Simulation summary

DFT (LDA) predicts that tetragonal ordered SrZr0.5Ti0.5O3 (space group P4mm) (remark: doubtful) has a mean distance from the Sr site to its 4 nearest neighbours of 2.612 Å.